* FePt$_{2}$Mn [Pmmm]: DFT-r2SCAN (remark: not the ground state) μ$_{orb}$ of the most magnetic element 0.014 μ_B, polycrystalline Poisson's ratio ν (Hill average) 0.311, longitudinal sound velocity v$_{l}$ (polycrystalline) 4.634 km/s, polycrystalline transverse sound velocity 2.427 km/s, Debye characteristic temperature from elastic data 331.6 K
* La$_{2}$YBiO$_{4}$Te$_{2}$ [Amm2], -2% axial strain in the [010] direction: DFT-PBEsol (remark: doubtful: the result may have an error that comes from the set-up or the analysis) effective mass of electrons 1.16 m_0
* BiNS2F6 [Cmmm], +0.75% shear strain between [100] and [010]: HSE06+D3 (remark: doubtful) m$_{h}$* (harmonic average over directions) 1.508 m_0
* Ti5Hf [Amm2]: PET-OMat-S (machine-learned potential) (remark: without LO-TO splitting) highest phonon wavenumber at q = 0 (without LO–TO splitting) 234 cm-1
* Ge4SiC [P3m1], at 15 GPa: GFN1-xTB (tight binding) average volume per atom 17.2 Å³ per atom
* C$_{7}$H$_{4}$F$_{2}$Se [P2$_{1}$/m], at 1 GPa: r2SCAN+D3(BJ) (remark: doubtful: the cell isn't fully relaxed) average volume per atom 12.4 Å³ per atom
* Cr3Si-type Mo$_{3}$Al, biaxially strained by +0.75% in the (111) plane: EAM (force field) average volume per atom 16.6 Å³ per atom
* orthorhombic LaLuO$_{3}$, biaxially strained by -1.2% in the (100) plane: DFT-PBEsol effective mass of electrons 1.83 m_0
* Be$_{3}$Cd$_{3}$SeTe$_{5}$ [P3m1]: DFT-HSE06 average volume per atom 27.5 Å³ per atom
* C$_{16}$H$_{10}$ZnN$_{4}$O$_{2}$ [P$\bar{1}$]: HSE06+D3(BJ) theoretical E$_{g}$ (direct) 3.482 eV, m$_{h}$* (harmonic average over directions) 2.423 m_0
* CoRuCu$_{16}$ [C2/m]: DFT-r2SCAN (remark: doubtful: it includes the strain energy of another functional's geometry) formation energy per atom 0.09 eV per atom
* Ni$_{7}$CuIn$_{4}$ [P$\bar{6}$m2]: DFT-r2SCAN unit-cell parameter a 4.277 angstrom, c lattice constant 10.44 angstrom, mass density 9.370 g cm⁻³, mean NN distance 2.514 angstrom
* ordered Hf$_{0.5}$Zr$_{0.5}$Mo$_{2}$O$_{8}$ [Pm], biaxially strained by -0.8% in the (001) plane: DFT-HSE06 theoretical E$_{g}$ (direct) 4.804 eV
* TaI$_{3}$Br [C2/m]: evGW0@r2SCAN theoretical E$_{g}$ (direct) 1.729 eV
* InAl6BN8 [P3m1]: SCAN effective mass of electrons 0.60 m_0
* AgCu$_{2}$Al$_{4}$ [R$\bar{3}$m], at 4 GPa: DFT (LDA) electronic density of states near the Fermi level (within about 0.2 eV) 0.277 states/eV per atom
* Mn$_{6}$O [P$\bar{3}$1m], -2.25% uniaxial deformation along [11$\bar{2}$0], cell otherwise fixed: PBEsol+DMFT highest long-lived on-site d-electron moment in the paramagnetic (PM) phase 0.552 μ_B, maximum short-time (τ = 0) d-shell moment 2.133 μ_B, quasiparticle mass enhancement 1/Z 1.743
* LaAlSe$_{2}$ [Cm], at 6 GPa: DFT-PBEsol 50th-percentile optical transition energy 2.166 eV
* C26H10N4Se4 [P-1]: HISS+SOC theoretical band-gap energy 0.92 eV
* ordered Cs$_{0.75}$Na$_{0.25}$S [Immm]: DFT-HSE06 theoretical E$_{g}$ (direct) 2.666 eV
* Lu$_{2}$Br$_{5}$ [P2$_{1}$/m], +1.5% axial strain in the [010] direction: rVV10 strain energy 1.091 meV/atom, σ (uniaxial, tension positive) 0.768 GPa
* Ta$_{5}$Al [C2/m]: EAM (force field) (remark: doubtful: it relaxed to a cell whose proportions differ from the given one's by over 8%) average volume per atom 18.2 Å³ per atom
* Y$_{2}$Pt$_{4}$ZnGa$_{3}$ [P$\bar{4}$m2], -2.4% axial strain in the [110] direction: DFT (LDA) electronic density of states near the Fermi level (within about 0.2 eV) 0.431 states/eV per atom
* C$_{13}$H$_{10}$N$_{4}$Te$_{5}$ [C2], biaxially strained by +0.75% in the (010) plane: PET-OMAD-S+D3(BJ) (machine-learned potential) (remark: doubtful: it relaxed to a cell whose proportions differ from the given one's by over 8%) strain energy 0.164 meV/atom, mean in-plane normal stress in the tension-positive convention 0.241 GPa